| Formula | Symmetry | Theory | Result |
|---|---|---|---|
| PaScTl2Te4 | P2/m | r2SCAN+rVV10 | resistivity–mean free path product along the worst axis 593 ×10⁻¹⁶ Ω m²; transport spin polarisation 100 % |
| TiTaSbO6 | P-1 | r2SCAN shifted to the HSE06 gap | long-wavelength refractive index 2.29; clamped-ion dielectric permittivity ε(∞) 5.24; real part of the complex refractive index at 589 nm 2.38; birefringence Δn at long wavelengths 0.103; birefringence (λ = 589 nm) 0.125; reciprocal dispersive power 20 |